Simulation summary

At the DD-r2SCANH level, S substituting for Br (6-fold site) in CsLi2BaBr5 [P4/mmm] (1 in 20) shows a calculated gap between filled and empty levels of 3.845 eV, a net spin moment of the cell of 1 μB and a largest spin moment on one atom of 0.522 μB.

According to DFT-HSE06, a substitutional silicon impurity at the phosphorus site in LaPS [Pnma, no. 62] (site fraction 1/8) (remark: doubtful: a hybrid seldom loses a moment, so this one has probably kept a false state from its start) has a calculated gap between filled and empty levels of 0.000 eV, a net spin moment of the cell of 0.000 μB and a largest spin moment on one atom of 0.000 μB.

According to MN15, a substitutional rhenium impurity at the tantalum site in wolframite-type scandium tantalate (site fraction 1/4) has a calculated gap between filled and empty levels of 3.895 eV and a net spin moment of the cell of 2 μB.

At the DFT-HSE06 level, a substitutional hafnium impurity at the copper site in copper molybdate-III (site fraction 1/4) (remark: not the ground state) shows a calculated gap between filled and empty levels of 0.000 eV, a net spin moment of the cell of 1 μB and a largest spin moment on one atom of 0.530 μB.

According to DFT (LDA), As substituting for N (next to 4 Sc and 2 Y) in Y2Sc3InN6 [P2/m] (1 in 12) has a calculated gap between filled and empty levels of 0.024 eV.

According to DFT-HSE06, a substitutional cadmium impurity at the palladium site in ZrPdSi [Pnma, no. 62] (site fraction 1/8) has a calculated gap between filled and empty levels of 0.000 eV.

At the DFT-r2SCAN level, a substitutional vanadium impurity at the silicon site (site 2 of 2) in silica [C2/c, no. 15] (site fraction 1/18) shows a calculated gap between filled and empty levels of 0.789 eV.

According to DFT-HSE06, a substitutional chromium impurity at the palladium site in PdPbF6 [R-3m, no. 166] (site fraction 1/4) has a calculated gap between filled and empty levels of 2.963 eV, a net spin moment of the cell of 2 μB and a largest spin moment on one atom of 1.940 μB.